Within r2SCAN+rVV10, NiCu$_{2}$Sn$_{4}$(001) surface [No. 12] (film thickness 10.3 Å) is found to have an E$_{vac}$ − E$_{F}$ of 4.43 eV. A neutral Pd vacancy (V$_{Pd}$) in KPdH [No. 63] (36 atoms per supercell) was studied in DFT (LDA), where its calculated largest spacing between adjacent energy levels near the Fermi level equals 0.765 eV and its calculated gap between the highest occupied and lowest unoccupied levels equals 0.765 eV. Within DFT-r2SCAN, MnPd$_{4}$Cu$_{2}$Ni$_{2}$ [No. 44] is found to have a mean atomic volume of 13.2 Å^3/atom. eta-Ti$_{3}$N$_{2}$(11$\bar{2}$0) surface [No. 166] (film thickness 7.5 Å) was studied in DFT-r2SCAN, where its E$_{vac}$ − E$_{F}$ equals 3.13 eV. The (0001) surface of Cu3Sn [P63/mmc] (8.5 Å film) was studied in DFT-PBEsol, where its calculated band gap equals 0.00 eV. Measurements on bulk Cu3Sn (phase not stated) find a band gap of 0 eV (a metal, no gap). Within HSEsol, TaIr$_{8}$Al$_{27}$ [No. 160] (distant dopant pair) is found to have a DOS near E$_{F}$ (about ±0.4 eV) of 0.134 states/eV per atom. Within DFT-r2SCAN, BeHg$_{3}$Te$_{4}$ [No. 215] is found to have a mean atomic volume of 31.8 Å^3/atom. The (100) surface of BiInSe3 [Pnma] (9.8 Å film) was studied in DFT-r2SCAN, where its electron affinity (EA) equals 5.16 eV. A neutral Ge-on-Sn antisite in SnSi3CGe3 [Pmm2] (32-atom cell, from the pure elements) was studied in DFT-HSE06 (remark: doubtful: it includes the strain energy of another functional's geometry), where its E$_{form}$ equals -0.57 eV. ordered In$_{0.75}$Al$_{0.25}$As$_{0.5}$Sb$_{0.5}$ [No. 6] was studied in DFT-r2SCAN, where its calculated gap between the highest occupied and lowest unoccupied levels equals 0.000 eV. Within DFT-r2SCAN, a neutral La vacancy (V$_{La}$) in La$_{2}$Pt$_{2}$Pd$_{4}$B [No. 139] (36 atoms per supercell, pure elements as reference) is found to have an E$_{form}$ of 3.36 eV. A (100) film of EuZnSbF (about 8 Å thick) was studied in DFT-PBEsol, where its electron affinity (EA) equals 2.84 eV.